Simulation summary

[LDA] intermetallic Mn3Fe4Co [Pmm2, No. 25] (remark: doubtful: it includes the strain energy of another functional's geometry): mixing enthalpy with respect to Pmm2 Mn3Fe5 and Pmm2 Mn3Co5 = -2.143 meV atom⁻¹
[r²SCAN] magnesium titanium carbide (MgTi2C) [R-3m, No. 166], (11-20) surface plane, 7.7 Å film: average DOS within approximately ±0.2 eV of the Fermi level = 0.883 states/eV per atom
[PBEsol] niobium telluride (Nb2Te3) [P2_1/m, No. 11]: lowest optical phonon frequency at Γ (imaginary shown as negative) = 67.84 cm^-1
[r²SCAN] intermetallic Ta4Mo3Ir [Pmmm, No. 47]: average DOS within approximately ±0.4 eV of the Fermi level = 0.519 states/eV per atom, arithmetic mean of the Voigt and Reuss shear moduli = 103.4 GPa, VRH-averaged elastic modulus E = 273.2 GPa, isotropic Poisson ratio (VRH) = 0.321, v_L (polycrystal) = 5.088 km/s, aggregate shear-wave velocity V_S = 2.611 km/s
[LDA] ordered In0.75Ga0.25Bi [P-43m, No. 215], Zn incorporated on the Ga sublattice, 1 in 4: average DOS within approximately ±0.4 eV of the Fermi level = 0.452 states/eV per atom
[PBEsol] intermetallic TaMo10 [C2/m, No. 12]: lowest optical phonon frequency at Γ (imaginary shown as negative) = 147.1 cm^-1
[PBEsol+SOC] NiBi2O6 [P42/mnm], (001) surface, 4.9 Å film: WF = 5.26 eV
[r²SCAN+D3(BJ)-ATM] intermetallic Sr2MgSn [Fm-3m, No. 225]: formation enthalpy = -0.47 eV/atom